DFT results

1. Ca3TiOS4 [P-1]: r2SCAN ρ 2.83 g/cc, decomposition energy ΔEd (compound minus competing phases) 69 meV per atom, cohesive energy Ec 5.22 eV atom⁻¹
2. Na2Cd3Se2S4 [C2]: r²SCAN+rVV10 calculated VBM–CBM gap 0.86 eV